Ta2ZnN4 (#141), substitutional Ga on the Zn site, 1 in every 4 substituted; hybrid DFT (HSE06); calculated widest gap near the Fermi level 1.049 eV; calculated gap between filled and empty levels 0.000 eV
GdPS (#62), substitutional Se on the S site (site 2 of 2), 1 in every 16 substituted; DFT (r2SCAN); calculated widest gap near the Fermi level 0.431 eV; calculated gap between filled and empty levels 0.431 eV
PbSe3 (Pnma); hybrid DFT (HSE06); calculated widest gap near the Fermi level 0.436 eV; calculated gap between filled and empty levels 0.436 eV
RuI3, atomically thin sheet; hybrid DFT (HSE06) (remark: doubtful); calculated widest gap near the Fermi level 1.046 eV
Ba2CaS3 (P-3m1); DFT-PBEsol; calculated widest gap near the Fermi level 1.933 eV; calculated gap between filled and empty levels 1.933 eV
AgNO3 (#18), substitutional Na on the Ag site, 1 in every 8 substituted; AM05; calculated widest gap near the Fermi level 2.125 eV; calculated gap between filled and empty levels 2.125 eV
GaInSSe (#160); GW (G0W0 from r2SCAN); calculated widest gap near the Fermi level 1.659 eV; calculated gap between filled and empty levels 1.659 eV
Ca3BPO3 (#194), substitutional Al on the B site, 1 in every 6 substituted; hybrid DFT (HSE06); calculated widest gap near the Fermi level 2.904 eV; calculated gap between filled and empty levels 2.904 eV